Simulation summary

## AgBiMoO5 (space group C2/c)
r2SCAN results
computed smallest valence-to-conduction band separation at the same k-point: 0.97 eV
computed fundamental gap including spin–orbit effects: 0.82 eV

## GaOBr (gallium oxide bromide) (space group Pca21)
r2SCAN+rVV10 results
average volume per atom: 21.1 Å³/atom

## Y2NiSb (space group Amm2)
r2SCAN results
number of electrons in occupied 4d states per Y atom: 2.1
occupied Y 4d band centre relative to E_F: -2.11 eV
number of electrons in occupied 3d states per Ni atom: 8.9
occupied Ni 3d band centre relative to E_F: -1.67 eV
number of electrons in occupied 5s states per Sb atom: 1.5
occupied Sb 5s band centre relative to E_F: -10.12 eV

## C26H26Cd2N4O10 (space group P-1)
r2SCAN results
band gap E_g neglecting spin-orbit coupling (r2SCAN): 3.54 eV

## Y2InSe (space group R-3m)
r2SCAN+rVV10 results
⟨q_Bader⟩(Y): 1.61 e
⟨q_Bader⟩(In): -1.63 e
⟨q_Bader⟩(Se): -1.58 e

## BaAg2Zn3 (space group C2/m)
r2SCAN results
Drude plasma energy ħΩ_p: 4.11 eV
Fermi-surface rms average of v_F: 5.91 ×10⁵ m/s
ρλ: 19.1 ×10⁻¹⁶ Ω m²
minimum plasma energy ħω_p: 2.11 eV
maximum Drude plasma frequency: 5.05 eV
product of bulk resistivity and mean free path (ρ_0λ) along the optimal axis: 13.3 ×10⁻¹⁶ Ω m²

## TaRh2Au (space group Pmmn)
r2SCAN results
number of electrons in occupied 5d states per Ta atom: 3.8
occupied Ta 5d band centre relative to E_F: -3.19 eV
number of electrons in occupied 4d states per Rh atom: 8.3
occupied Rh 4d band centre relative to E_F: -2.80 eV
number of electrons in occupied 5d states per Au atom: 9.5
occupied Au 5d band centre relative to E_F: -5.46 eV

## NaCoHfS3 (space group P21/m)
r2SCAN results
avg. spin mag. moment per Co (own + induced): 2 Bohr magnetons

## FrPbF3 (space group R3c)
HSE06 results
computed smallest valence-to-conduction band separation at the same k-point: 4.47 eV
computed fundamental gap including spin–orbit effects: 3.42 eV
computed SOC-corrected minimum direct gap: 3.44 eV

## Sr2Pd4Sn3As (space group P-4m2)
r2SCAN results
spectral width of the hyperbolic regime: 0.00 eV
average interband ε₂ between 800 and 2500 nm: 39

## HgGa2Br8 (space group C2/m)
r2SCAN+rVV10 results
E(VB) − E(VB−1): 0.00 eV

## CaLaPt8B2 (space group P6/mmm)
r2SCAN results
minimum platinum–boron bond distance d_min: 2.18 angstrom
shortest Pt–Pt distance: 2.74 angstrom
minimum calcium–platinum bond distance d_min: 3.12 angstrom
minimum lanthanum–platinum bond distance d_min: 3.16 angstrom

## MgAu2Sn (space group Pm)
HSE06 results
computed band gap E_g: 0.00 eV

## LiCrN2 (space group Pna21)
r2SCAN results
magnitude of the Cr quadrupole coupling constant: 5.43 MHz
Cr NQR frequency ν_NQR (highest line): 2.81 MHz

## NiSc7Br12 (space group R-3)
r2SCAN+rVV10 results
spin splitting between the valence band edges: 0.46 eV
energy of the other spin channel's band edge above the conduction band minimum: 0.01 eV

## TiV2W5 (space group I4/mmm)
r2SCAN results
E_f: -0.03 eV per atom